Relaxed structures from a DFT study of these cases:
- Co(CO)3(NO) adsorbed on a full inhibitor layer of (dimethylamino)trimethylsilane (bound by SiMe3(NMe2) → SiC5H14N* + ½ H2; 1.9 per nm²) on bare Ru(0001)
- the reaction Co(CO)3(NO) → Co(CO)2(NO)* + CO* at a full inhibitor layer of (dimethylamino)trimethylsilane (bound by SiMe3(NMe2) → SiC5H14N* + ½ H2; 1.9 per nm²) on bare Ru(0001)
- the reaction Co(CO)3(NO) → Co(CO)3* + NO* at a full inhibitor layer of (dimethylamino)trimethylsilane (bound by SiMe3(NMe2) → SiC5H14N* + ½ H2; 1.9 per nm²) on bare Ru(0001)
- the reaction Co(CO)3(NO) → Co(CO)3(NO)* (between the inhibitors) at a full inhibitor layer of (dimethylamino)trimethylsilane (bound by SiMe3(NMe2) → SiC5H14N* + ½ H2; 1.9 per nm²) on bare Ru(0001)
- Co(CO)3(NO) adsorbed on a full inhibitor layer of (dimethylamino)trimethylsilane (bound by SiMe3(NMe2) → SiC5H14N* + ½ H2; 1.9 per nm²), less one molecule per cell, on bare Ru(0001)
- the reaction Co(CO)3(NO) → Co(CO)2(NO)* + CO* at a full inhibitor layer of (dimethylamino)trimethylsilane (bound by SiMe3(NMe2) → SiC5H14N* + ½ H2; 1.9 per nm²), less one molecule per cell, on bare Ru(0001)

They can include metastable forms and reference structures, such as a clean host or a free molecule. Learned potentials proposed many of the starting structures, and made any amorphous part.

A slab (C18CoH42N4O4Ru100Si3), relaxed in r2SCAN+rVV10 with the first 50 atoms held:
172
Lattice="13.485 0 0 -6.7425 11.6784 0 0 0 27.5" pbc="T T F"
Ru 0 1.557 6
Ru 2.697 1.557 6
Ru 5.394 1.557 6
Ru 8.091 1.557 6
Ru 10.788 1.557 6
Ru -1.349 3.893 6
Ru 1.348 3.893 6
Ru 4.045 3.893 6
Ru 6.742 3.893 6
Ru 9.439 3.893 6
Ru -2.697 6.229 6
Ru 0 6.229 6
Ru 2.697 6.229 6
Ru 5.394 6.229 6
Ru 8.091 6.229 6
Ru -4.046 8.564 6
Ru -1.349 8.564 6
Ru 1.348 8.564 6
Ru 4.045 8.564 6
Ru 6.742 8.564 6
Ru -5.394 10.9 6
Ru -2.697 10.9 6
Ru 0 10.9 6
Ru 2.697 10.9 6
Ru 5.394 10.9 6
Ru 1.348 0.779 8.126
Ru 4.045 0.779 8.126
Ru 6.742 0.779 8.126
Ru 9.439 0.779 8.126
Ru 12.136 0.779 8.126
Ru 0 3.114 8.126
Ru 2.697 3.114 8.126
Ru 5.394 3.114 8.126
Ru 8.091 3.114 8.126
Ru 10.788 3.114 8.126
Ru -1.349 5.45 8.126
Ru 1.348 5.45 8.126
Ru 4.045 5.45 8.126
Ru 6.742 5.45 8.126
Ru 9.439 5.45 8.126
Ru -2.697 7.786 8.126
Ru 0 7.786 8.126
Ru 2.697 7.786 8.126
Ru 5.394 7.786 8.126
Ru 8.091 7.786 8.126
Ru -4.046 10.121 8.126
Ru -1.349 10.121 8.126
Ru 1.348 10.121 8.126
Ru 4.045 10.121 8.126
Ru 6.742 10.121 8.126
Ru 0.002 1.569 10.248
Ru 2.694 1.563 10.248
Ru 4.052 3.902 10.249
Ru 0.003 6.22 10.249
Ru 8.079 6.226 10.248
Ru -1.343 8.562 10.25
Ru 4.035 8.566 10.247
Ru 6.738 8.561 10.25
Ru 0.01 10.891 10.249
Ru 5.398 1.563 10.255
Ru 8.09 1.562 10.251
Ru 10.784 1.554 10.25
Ru -1.335 3.891 10.256
Ru 1.343 3.889 10.26
Ru 6.739 3.904 10.256
Ru 9.443 3.892 10.25
Ru -2.694 6.223 10.255
Ru 2.696 6.228 10.258
Ru 5.4 6.224 10.261
Ru -4.057 8.555 10.252
Ru 1.347 8.572 10.261
Ru -5.396 10.914 10.252
Ru -2.684 10.894 10.252
Ru 2.689 10.89 10.257
Ru 5.387 10.9 10.255
Ru 1.346 0.746 12.328
Ru 4.062 0.799 12.28
Ru 6.735 0.819 12.279
Ru 9.461 0.795 12.29
Ru 12.106 0.752 12.277
Ru 2.732 3.129 12.31
Ru 5.399 3.096 12.29
Ru 8.1 3.086 12.29
Ru 10.763 3.122 12.29
Ru 9.479 5.435 12.277
Ru -1.366 5.454 12.29
Ru 1.374 5.466 12.292
Ru 4.017 5.462 12.292
Ru 0.003 7.749 12.312
Ru -2.685 7.761 12.282
Ru 2.704 7.755 12.29
Ru 5.365 7.802 12.309
Ru 8.123 7.796 12.33
Ru -4.045 10.122 12.277
Ru -1.373 10.141 12.33
Ru 4.061 10.131 12.29
Ru 6.719 10.124 12.283
Ru -0.008 3.101 12.396
Ru 6.759 5.446 12.396
Ru 1.345 10.135 12.397
C 1.317 0.309 14.423
C 8.517 7.976 14.426
C -1.721 10.38 14.428
H 3.017 3.532 14.484
H 0.214 7.292 14.473
H 4.877 7.85 14.482
H 9.13 0.41 14.682
N -0.096 2.984 14.679
H 11.266 3.016 14.682
H 7.932 3.567 14.682
N 6.9 5.423 14.679
H -3.989 7.567 14.722
N 1.299 10.265 14.678
H -6.264 11.339 14.721
H -1.858 11.431 14.727
H 7.361 0.601 14.784
H 11.983 1.388 14.776
H 8.985 5 14.78
H -4.992 9.024 14.764
H -2.614 9.831 14.766
H -4.501 11.492 14.759
H 5.58 3.792 14.889
H 0.92 4.832 14.91
H -0.851 4.942 14.895
H 4.792 5.381 14.906
H 2.393 8.461 14.903
H 3.373 9.94 14.886
C -1.392 2.427 15.111
C 8.029 4.577 15.112
C 1.465 11.665 15.113
C 0 4.346 15.246
C 5.671 4.826 15.242
C 2.433 9.501 15.24
Si 1.228 1.911 15.332
Si 7.171 7.104 15.334
Si -0.29 9.652 15.333
C 2.814 2.891 15.363
C -0.234 7.788 15.356
C 5.531 7.993 15.363
H 3.665 2.211 15.46
H -1.248 7.391 15.459
H 5.697 9.069 15.46
H 8.285 0.045 16.206
H 12.003 2.458 16.203
H 2.818 3.569 16.224
H 8.043 4.482 16.205
H 0.356 7.442 16.212
H 4.94 7.659 16.222
H -0.025 4.324 16.345
H 5.701 4.813 16.342
H 2.431 9.533 16.339
C 0.814 1.579 17.141
C 7.659 6.911 17.145
C -0.367 10.166 17.145
H -0.004 0.866 17.257
H 8.681 6.547 17.265
H -0.564 11.232 17.268
O 10.859 0.08 17.405
O 6.765 2.227 17.365
O 10.689 4.692 17.372
H 1.7 1.133 17.605
H 7.613 7.903 17.606
H -1.202 9.628 17.605
H 0.57 2.478 17.714
H 6.992 6.261 17.717
H 0.531 9.913 17.716
C 7.813 2.27 17.822
C 10.189 3.77 17.83
C 10.297 0.971 17.85
Co 9.425 2.346 18.572
N 9.398 2.386 20.222
O 9.371 2.433 21.375

A slab (C18CoH42N4O4Ru100Si3), relaxed in r2SCAN+rVV10 with the first 50 atoms held:
172
Lattice="13.485 0 0 -6.7425 11.6784 0 0 0 27.5" pbc="T T F"
Ru 0 1.557 6
Ru 2.697 1.557 6
Ru 5.394 1.557 6
Ru 8.091 1.557 6
Ru 10.788 1.557 6
Ru -1.349 3.893 6
Ru 1.348 3.893 6
Ru 4.045 3.893 6
Ru 6.742 3.893 6
Ru 9.439 3.893 6
Ru -2.697 6.229 6
Ru 0 6.229 6
Ru 2.697 6.229 6
Ru 5.394 6.229 6
Ru 8.091 6.229 6
Ru -4.046 8.564 6
Ru -1.349 8.564 6
Ru 1.348 8.564 6
Ru 4.045 8.564 6
Ru 6.742 8.564 6
Ru -5.394 10.9 6
Ru -2.697 10.9 6
Ru 0 10.9 6
Ru 2.697 10.9 6
Ru 5.394 10.9 6
Ru 1.348 0.779 8.126
Ru 4.045 0.779 8.126
Ru 6.742 0.779 8.126
Ru 9.439 0.779 8.126
Ru 12.136 0.779 8.126
Ru 0 3.114 8.126
Ru 2.697 3.114 8.126
Ru 5.394 3.114 8.126
Ru 8.091 3.114 8.126
Ru 10.788 3.114 8.126
Ru -1.349 5.45 8.126
Ru 1.348 5.45 8.126
Ru 4.045 5.45 8.126
Ru 6.742 5.45 8.126
Ru 9.439 5.45 8.126
Ru -2.697 7.786 8.126
Ru 0 7.786 8.126
Ru 2.697 7.786 8.126
Ru 5.394 7.786 8.126
Ru 8.091 7.786 8.126
Ru -4.046 10.121 8.126
Ru -1.349 10.121 8.126
Ru 1.348 10.121 8.126
Ru 4.045 10.121 8.126
Ru 6.742 10.121 8.126
Ru 2.695 1.565 10.239
Ru 5.398 1.569 10.246
Ru 4.047 3.892 10.25
Ru -2.688 6.22 10.246
Ru -0.001 6.228 10.25
Ru -1.339 8.56 10.239
Ru 4.044 8.567 10.249
Ru 6.734 8.559 10.239
Ru 5.384 10.896 10.246
Ru 0.008 1.568 10.251
Ru 8.096 1.559 10.251
Ru 10.783 1.56 10.253
Ru -1.339 3.887 10.254
Ru 1.348 3.885 10.26
Ru 6.742 3.903 10.256
Ru 9.44 3.889 10.251
Ru 2.697 6.226 10.257
Ru 5.402 6.232 10.26
Ru 8.078 6.23 10.251
Ru -4.058 8.57 10.253
Ru 1.342 8.568 10.26
Ru -5.382 10.908 10.253
Ru -2.696 10.885 10.253
Ru 0.006 10.887 10.252
Ru 2.688 10.895 10.255
Ru 12.13 0.749 12.296
Ru 1.306 0.756 12.338
Ru 4.038 0.77 12.298
Ru 6.723 0.798 12.298
Ru 9.447 0.805 12.294
Ru 2.722 3.119 12.294
Ru 5.363 3.129 12.287
Ru 8.111 3.093 12.294
Ru 10.761 3.108 12.293
Ru 4.027 5.442 12.294
Ru -1.317 5.466 12.287
Ru 1.356 5.472 12.293
Ru 9.469 5.457 12.298
Ru -2.696 7.798 12.3
Ru -0.006 7.76 12.294
Ru 2.715 7.767 12.292
Ru 5.373 7.805 12.293
Ru 8.136 7.759 12.337
Ru -4.045 10.121 12.3
Ru 4.049 10.089 12.286
Ru 6.758 10.113 12.3
Ru -1.346 10.17 12.339
Ru 0.01 3.149 12.408
Ru 6.708 5.441 12.41
Ru 1.379 10.09 12.41
C 0.046 0.244 14.04
C 9.203 6.926 14.04
C -1.148 11.515 14.04
H 12.394 0.474 14.159
H 6.364 0.706 14.159
H 9.567 5.826 14.163
H 4.678 0.29 14.476
H -3.433 7.493 14.478
H 6.856 10.903 14.476
N 0.021 3.122 14.732
N 6.726 5.463 14.744
N 1.352 10.077 14.739
H 11.44 2.611 14.836
H 6.536 3.364 14.838
H -1.693 4.349 14.835
H 3.286 10.912 14.831
H 8.723 0.43 14.872
H 3.061 2.021 14.94
H 8.21 3.94 14.875
H 1.895 4.101 14.95
H 4.72 4.839 14.936
H 0.484 5.17 14.943
H 4.937 6.594 14.946
H 1.213 7.964 14.94
H 2.859 8.613 14.916
H 6.142 8.65 14.93
H -1.152 8.033 14.957
C -1.356 3.376 15.21
C 7.196 4.146 15.231
C 2.285 11.118 15.226
Si 0.626 1.498 15.291
C 0.865 4.203 15.293
C 5.364 5.653 15.293
Si 7.822 6.81 15.289
C 1.84 8.789 15.281
Si -0.353 10.391 15.3
C 2.442 1.555 15.711
C 6.855 8.35 15.702
C -1.232 8.804 15.728
H 2.783 0.52 15.821
H -2.296 9.041 15.84
H 7.577 9.166 15.815
H -1.394 3.388 16.306
H 7.182 4.101 16.328
H 2.332 11.129 16.322
H 0.836 4.194 16.393
H 5.376 5.633 16.393
H 1.86 8.808 16.382
H 2.602 2.066 16.665
H 6.331 8.23 16.656
H -0.874 8.402 16.68
H 6.915 0.669 16.79
H 12.181 0.945 16.811
H 9.28 5.434 16.794
C -0.229 1.106 16.922
O 9.426 2.22 16.93
C 8.61 6.288 16.915
C -0.26 11.352 16.915
H 0.201 0.184 17.326
H 9.211 7.121 17.292
H -1.278 11.479 17.295
H -0.075 1.886 17.673
H 7.879 6.036 17.69
H 0.311 10.828 17.688
C 9.849 2.782 17.833
O -1.243 5.69 18.086
C -1.926 4.891 18.537
Co 10.47 3.672 19.238
C 11.583 2.5 19.99
N 9.296 4.307 20.206
O 12.289 1.747 20.479
O 8.458 4.767 20.853

A slab (C15H42N3Ru100Si3), relaxed in r2SCAN+rVV10 with the first 50 atoms held:
163
Lattice="13.485 0 0 -6.7425 11.6784 0 0 0 25" pbc="T T F"
Ru 0 1.557 6
Ru 2.697 1.557 6
Ru 5.394 1.557 6
Ru 8.091 1.557 6
Ru 10.788 1.557 6
Ru -1.349 3.893 6
Ru 1.348 3.893 6
Ru 4.045 3.893 6
Ru 6.742 3.893 6
Ru 9.439 3.893 6
Ru -2.697 6.229 6
Ru 0 6.229 6
Ru 2.697 6.229 6
Ru 5.394 6.229 6
Ru 8.091 6.229 6
Ru -4.046 8.564 6
Ru -1.349 8.564 6
Ru 1.348 8.564 6
Ru 4.045 8.564 6
Ru 6.742 8.564 6
Ru -5.394 10.9 6
Ru -2.697 10.9 6
Ru 0 10.9 6
Ru 2.697 10.9 6
Ru 5.394 10.9 6
Ru 1.348 0.779 8.126
Ru 4.045 0.779 8.126
Ru 6.742 0.779 8.126
Ru 9.439 0.779 8.126
Ru 12.136 0.779 8.126
Ru 0 3.114 8.126
Ru 2.697 3.114 8.126
Ru 5.394 3.114 8.126
Ru 8.091 3.114 8.126
Ru 10.788 3.114 8.126
Ru -1.349 5.45 8.126
Ru 1.348 5.45 8.126
Ru 4.045 5.45 8.126
Ru 6.742 5.45 8.126
Ru 9.439 5.45 8.126
Ru -2.697 7.786 8.126
Ru 0 7.786 8.126
Ru 2.697 7.786 8.126
Ru 5.394 7.786 8.126
Ru 8.091 7.786 8.126
Ru -4.046 10.121 8.126
Ru -1.349 10.121 8.126
Ru 1.348 10.121 8.126
Ru 4.045 10.121 8.126
Ru 6.742 10.121 8.126
Ru 2.694 1.565 10.239
Ru 5.398 1.569 10.246
Ru 8.096 1.559 10.25
Ru 4.046 3.892 10.249
Ru 9.44 3.888 10.25
Ru -2.687 6.22 10.246
Ru -0.001 6.228 10.25
Ru -1.339 8.561 10.239
Ru 4.045 8.567 10.249
Ru 6.735 8.559 10.241
Ru 5.384 10.896 10.246
Ru 0.008 1.568 10.252
Ru 10.783 1.559 10.252
Ru -1.338 3.887 10.254
Ru 1.348 3.885 10.261
Ru 6.742 3.903 10.255
Ru 2.697 6.227 10.257
Ru 5.402 6.232 10.261
Ru 8.078 6.23 10.252
Ru -4.059 8.57 10.253
Ru 1.342 8.569 10.26
Ru -5.382 10.908 10.253
Ru -2.696 10.885 10.253
Ru 0.006 10.887 10.252
Ru 2.688 10.895 10.254
Ru 12.13 0.749 12.297
Ru 1.307 0.756 12.339
Ru 4.037 0.77 12.298
Ru 6.724 0.799 12.298
Ru 9.447 0.805 12.293
Ru 2.722 3.12 12.294
Ru 5.361 3.13 12.286
Ru 8.112 3.092 12.293
Ru 10.76 3.108 12.292
Ru 4.027 5.443 12.294
Ru -1.316 5.467 12.287
Ru 1.356 5.472 12.294
Ru 9.469 5.456 12.296
Ru -2.695 7.799 12.299
Ru -0.005 7.76 12.294
Ru 2.715 7.767 12.293
Ru 5.373 7.805 12.294
Ru 8.137 7.758 12.339
Ru -4.045 10.12 12.3
Ru 4.049 10.088 12.287
Ru 6.757 10.112 12.3
Ru -1.346 10.169 12.339
Ru 0.007 3.149 12.408
Ru 6.709 5.44 12.409
Ru 1.379 10.093 12.409
C 0.046 0.247 14.041
C 9.208 6.916 14.043
C -1.154 11.518 14.039
H 12.394 0.475 14.159
H 6.357 0.709 14.158
H 9.58 5.818 14.158
H 4.672 0.293 14.473
H -3.427 7.486 14.475
H 6.856 10.904 14.474
N 1.348 10.096 14.75
N 0.015 3.122 14.752
H 6.517 3.359 14.83
H -1.699 4.345 14.828
N 6.731 5.455 14.751
H 3.273 10.952 14.838
H 8.697 0.455 14.873
H 3.054 2.021 14.946
H 11.438 2.61 14.875
H 8.197 3.916 14.862
H 4.72 4.849 14.939
H 0.491 5.168 14.935
H 2.872 8.649 14.932
H 1.894 4.093 14.954
H 4.953 6.601 14.956
H -1.139 8.027 14.951
H 1.234 7.983 14.951
H 6.176 8.639 14.956
C -1.36 3.384 15.231
C 7.187 4.131 15.228
C 2.27 11.148 15.234
Si 0.621 1.496 15.299
C 0.865 4.203 15.298
C 5.37 5.655 15.3
Si 7.841 6.788 15.301
C 1.85 8.814 15.295
Si -0.362 10.393 15.296
C 2.437 1.554 15.719
C 6.89 8.334 15.726
C -1.229 8.797 15.721
H 2.779 0.519 15.827
H -2.295 9.025 15.83
H 7.619 9.145 15.833
H -1.399 3.428 16.328
H 7.178 4.077 16.325
H 2.317 11.161 16.331
H 0.839 4.207 16.399
H 5.382 5.632 16.4
H 1.867 8.835 16.396
H 2.6 2.065 16.673
H 6.369 8.22 16.681
H -0.868 8.401 16.675
H 6.868 0.668 16.806
H 12.179 0.922 16.813
H 9.294 5.394 16.813
C -0.231 1.078 16.926
C 8.627 6.251 16.927
C -0.291 11.343 16.921
H 0.198 0.144 17.301
H 9.227 7.084 17.305
H -1.314 11.454 17.293
H -0.075 1.839 17.697
H 7.888 6.008 17.696
H 0.281 10.823 17.694

A slab (C18CoH42N4O4Ru100Si3), relaxed in r2SCAN+rVV10 with the first 50 atoms held:
172
Lattice="13.485 0 0 -6.7425 11.6784 0 0 0 27.5" pbc="T T F"
Ru 0 1.557 6
Ru 2.697 1.557 6
Ru 5.394 1.557 6
Ru 8.091 1.557 6
Ru 10.788 1.557 6
Ru -1.349 3.893 6
Ru 1.348 3.893 6
Ru 4.045 3.893 6
Ru 6.742 3.893 6
Ru 9.439 3.893 6
Ru -2.697 6.229 6
Ru 0 6.229 6
Ru 2.697 6.229 6
Ru 5.394 6.229 6
Ru 8.091 6.229 6
Ru -4.046 8.564 6
Ru -1.349 8.564 6
Ru 1.348 8.564 6
Ru 4.045 8.564 6
Ru 6.742 8.564 6
Ru -5.394 10.9 6
Ru -2.697 10.9 6
Ru 0 10.9 6
Ru 2.697 10.9 6
Ru 5.394 10.9 6
Ru 1.348 0.779 8.126
Ru 4.045 0.779 8.126
Ru 6.742 0.779 8.126
Ru 9.439 0.779 8.126
Ru 12.136 0.779 8.126
Ru 0 3.114 8.126
Ru 2.697 3.114 8.126
Ru 5.394 3.114 8.126
Ru 8.091 3.114 8.126
Ru 10.788 3.114 8.126
Ru -1.349 5.45 8.126
Ru 1.348 5.45 8.126
Ru 4.045 5.45 8.126
Ru 6.742 5.45 8.126
Ru 9.439 5.45 8.126
Ru -2.697 7.786 8.126
Ru 0 7.786 8.126
Ru 2.697 7.786 8.126
Ru 5.394 7.786 8.126
Ru 8.091 7.786 8.126
Ru -4.046 10.121 8.126
Ru -1.349 10.121 8.126
Ru 1.348 10.121 8.126
Ru 4.045 10.121 8.126
Ru 6.742 10.121 8.126
Ru 10.784 1.547 10.24
Ru 0.002 1.555 10.242
Ru 2.695 1.563 10.237
Ru -1.343 3.878 10.232
Ru 4.042 3.891 10.247
Ru 9.43 3.903 10.249
Ru -2.697 6.225 10.244
Ru 0.014 6.23 10.224
Ru -4.056 8.566 10.24
Ru -1.329 8.586 10.223
Ru -5.399 10.921 10.228
Ru -2.685 10.898 10.249
Ru 5.395 1.553 10.253
Ru 8.091 1.563 10.256
Ru 1.355 3.902 10.258
Ru 6.753 3.907 10.26
Ru 2.694 6.222 10.261
Ru 5.4 6.224 10.258
Ru 8.07 6.22 10.27
Ru 1.335 8.567 10.251
Ru 4.053 8.561 10.251
Ru 6.724 8.553 10.27
Ru 0.007 10.901 10.256
Ru 2.687 10.895 10.259
Ru 5.392 10.898 10.257
Ru 4.051 0.799 12.274
Ru 6.745 0.797 12.291
Ru 9.439 0.775 12.276
Ru 12.109 0.771 12.289
Ru 0.041 3.078 12.29
Ru 2.701 3.105 12.287
Ru 5.392 3.085 12.298
Ru 8.085 3.096 12.285
Ru 10.772 3.067 12.312
Ru -1.362 5.416 12.324
Ru 4.003 5.442 12.277
Ru -2.717 7.825 12.31
Ru -0.052 7.779 12.343
Ru 2.708 7.784 12.283
Ru 8.076 7.79 12.317
Ru 4.043 10.123 12.27
Ru -4.059 10.165 12.27
Ru 6.76 10.152 12.294
Ru 1.359 0.773 12.357
Ru 1.401 5.421 12.388
Ru 6.693 5.416 12.404
Ru 9.477 5.45 12.411
Ru 5.387 7.79 12.371
Ru -1.341 10.132 12.365
Ru 1.358 10.115 12.385
N -0.469 6.471 13.822
C 10.653 4.584 13.95
C -3.754 7.443 14.018
C -5.337 11.102 14.028
H -4.458 10.405 14.233
H -0.129 3.022 14.293
H 5.926 3.057 14.303
O 0.598 5.819 14.296
H 7.244 10.453 14.255
Co -2.339 6.303 14.39
H 11.995 0.899 14.469
O 10.629 3.478 14.503
O 8.686 7.849 14.526
C 5.578 8.073 14.491
H 2.644 8.221 14.484
C -1.432 10.077 14.514
H 4.489 4.139 14.555
H 7.206 1.328 14.677
N 6.39 5.093 14.709
H 6.483 8.641 14.715
N 1.574 10.054 14.664
H 3.653 10.456 14.66
H 9.372 0.221 14.773
H 8.09 3.842 14.774
H -1.668 9.05 14.812
H -2.281 10.691 14.839
C 5.51 3.928 14.87
H 4.732 8.661 14.867
H 0.94 8.048 14.974
H 3.049 2.285 15.07
C 1.827 8.666 15.086
C 2.728 10.859 15.099
H 8.398 5.522 15.244
H 3.185 5.916 15.225
C 7.684 4.708 15.312
C 0.122 2.883 15.397
Si 0.036 10.65 15.448
Si 5.62 6.553 15.53
Si 1.462 0.452 15.626
C 6.946 0.821 15.618
H 3.885 0.853 15.644
C 12.271 0.919 15.566
H 1.097 3.336 15.555
N 0.079 1.507 15.768
C 3.004 1.478 15.805
H -0.653 3.468 15.9
H 5.485 3.573 15.911
H 5.499 11.566 15.922
H 5.998 1.236 15.966
H 11.481 1.504 16.045
C 3.885 6.07 16.053
C -2.394 6.253 16.119
H 2.16 8.632 16.131
H 2.839 10.835 16.194
H 7.715 1.088 16.35
H 7.555 4.418 16.362
H 3.866 5.177 16.682
H 3.494 6.892 16.659
H 3.066 1.901 16.812
H 7.621 7.167 16.894
H -4.501 10.202 16.949
H 7.232 10.241 16.937
C -5.364 10.872 17.007
C 6.587 6.882 17.101
H -0.161 8.888 17.223
C 0.008 9.966 17.197
O -2.45 6.212 17.268
H 6.111 7.724 17.614
H -0.826 10.434 17.729
H 6.591 6.039 17.796
H 0.916 10.186 17.767
H -5.363 11.351 17.989

A slab (C18CoH42N4O4Ru100Si3), relaxed in r2SCAN+rVV10 with the first 50 atoms held:
172
Lattice="13.485 0 0 -6.7425 11.6784 0 0 0 27.5" pbc="T T F"
Ru 0 1.557 6
Ru 2.697 1.557 6
Ru 5.394 1.557 6
Ru 8.091 1.557 6
Ru 10.788 1.557 6
Ru -1.349 3.893 6
Ru 1.348 3.893 6
Ru 4.045 3.893 6
Ru 6.742 3.893 6
Ru 9.439 3.893 6
Ru -2.697 6.229 6
Ru 0 6.229 6
Ru 2.697 6.229 6
Ru 5.394 6.229 6
Ru 8.091 6.229 6
Ru -4.046 8.564 6
Ru -1.349 8.564 6
Ru 1.348 8.564 6
Ru 4.045 8.564 6
Ru 6.742 8.564 6
Ru -5.394 10.9 6
Ru -2.697 10.9 6
Ru 0 10.9 6
Ru 2.697 10.9 6
Ru 5.394 10.9 6
Ru 1.348 0.779 8.126
Ru 4.045 0.779 8.126
Ru 6.742 0.779 8.126
Ru 9.439 0.779 8.126
Ru 12.136 0.779 8.126
Ru 0 3.114 8.126
Ru 2.697 3.114 8.126
Ru 5.394 3.114 8.126
Ru 8.091 3.114 8.126
Ru 10.788 3.114 8.126
Ru -1.349 5.45 8.126
Ru 1.348 5.45 8.126
Ru 4.045 5.45 8.126
Ru 6.742 5.45 8.126
Ru 9.439 5.45 8.126
Ru -2.697 7.786 8.126
Ru 0 7.786 8.126
Ru 2.697 7.786 8.126
Ru 5.394 7.786 8.126
Ru 8.091 7.786 8.126
Ru -4.046 10.121 8.126
Ru -1.349 10.121 8.126
Ru 1.348 10.121 8.126
Ru 4.045 10.121 8.126
Ru 6.742 10.121 8.126
Ru 2.704 1.558 10.238
Ru 8.096 1.552 10.23
Ru 9.441 3.895 10.247
Ru -2.71 6.218 10.22
Ru 2.7 6.223 10.224
Ru -1.334 8.551 10.227
Ru 4.039 8.562 10.228
Ru -2.715 10.901 10.244
Ru 0.019 10.904 10.244
Ru 5.38 10.891 10.244
Ru 5.403 1.549 10.266
Ru 10.784 1.544 10.259
Ru 0.012 1.552 10.264
Ru -1.348 3.896 10.257
Ru 1.337 3.886 10.251
Ru 4.037 3.892 10.251
Ru 6.744 3.893 10.259
Ru -0.006 6.218 10.255
Ru 5.385 6.221 10.251
Ru 8.075 6.22 10.254
Ru 6.727 8.544 10.252
Ru -4.058 8.561 10.252
Ru 1.345 8.561 10.264
Ru -5.38 10.913 10.267
Ru 2.686 10.906 10.259
Ru 6.718 0.735 12.34
Ru 12.142 0.749 12.307
Ru 4.036 0.784 12.302
Ru 9.425 0.776 12.288
Ru 0.015 3.102 12.316
Ru 2.684 3.117 12.307
Ru 5.374 3.094 12.294
Ru 8.082 3.073 12.276
Ru 10.757 3.068 12.327
Ru 1.38 5.439 12.345
Ru 3.989 5.449 12.277
Ru 9.489 5.432 12.347
Ru -2.653 7.837 12.321
Ru 0.006 7.785 12.311
Ru 2.727 7.779 12.269
Ru 8.035 7.765 12.314
Ru -4.048 10.104 12.334
Ru -1.333 10.141 12.26
Ru 4.022 10.094 12.274
Ru 6.738 10.14 12.268
Ru 1.306 0.762 12.368
Ru 6.703 5.378 12.373
Ru 5.421 7.769 12.367
Ru 1.391 10.109 12.404
Ru -1.353 5.488 12.522
N 10.609 4.891 13.933
C 0.118 5.808 13.88
C 0.169 0.075 14.052
C -3.423 8.314 14.111
C -1.048 11.596 14.058
H 12.576 0.452 14.212
C 6.463 7.889 14.243
H -1.45 10.519 14.158
H 6.821 10.637 14.229
H 7.578 7.689 14.306
H 5.873 3.004 14.408
H -0.341 3.1 14.355
O 10.588 3.672 14.389
Co -2.841 6.625 14.444
H 4.855 0.517 14.476
O -3.91 9.384 14.475
H 2.231 3.123 14.553
H 4.504 4.16 14.644
H 8.165 3.792 14.685
N 6.446 5.025 14.698
H 1.655 8.013 14.742
H 6.342 8.87 14.716
N 1.424 10.11 14.718
H 3.457 9.547 14.785
H 3.419 6.232 14.875
H -0.027 8.558 14.856
H 3.18 11.294 14.922
C 5.521 3.915 14.951
H 8.68 1.618 15.052
O 0.269 5.957 15.055
C 7.758 4.64 15.248
H 8.467 5.462 15.165
C 0.998 8.77 15.176
C 2.801 10.316 15.219
Si 0.302 11.401 15.341
Si 5.868 6.587 15.409
C -0.333 2.957 15.486
H 3.223 0.035 15.627
H -1.237 2.391 15.705
C 2.049 3.023 15.661
C 4.036 6.508 15.737
Si 0.791 0.552 15.795
C 8.037 1.215 15.836
N 0.846 2.285 15.925
H -0.421 3.966 15.888
H 5.509 3.63 16.015
H 1.968 4.046 16.04
H 7.347 2.005 16.139
H 2.92 2.53 16.092
H 3.706 7.5 16.062
C -2.65 6.708 16.155
H 7.673 4.34 16.301
H 1.043 8.68 16.268
H 2.84 10.225 16.315
C -4.313 11.571 16.359
H 3.821 5.814 16.556
H -4.367 10.504 16.572
H 11.957 0.328 16.727
H 8.652 0.977 16.709
H -1.167 9.923 16.745
H 6.129 10.505 16.863
C -0.51 10.78 16.912
H 7.761 6.966 17.013
C 6.201 11.594 16.95
C 6.68 6.827 17.084
H 2.696 0.415 17.283
O -2.512 6.837 17.294
H -1.129 11.587 17.318
H 6.261 7.725 17.548
H 0.215 10.509 17.684
H 6.488 5.996 17.768
H 13.181 0.152 17.99
